## hexagonal zirconium monophosphide
rev-vdW-DF2 results
closest P-Zr contact: 2.581 angstrom
nearest-neighbour Zr-Zr distance: 3.369 angstrom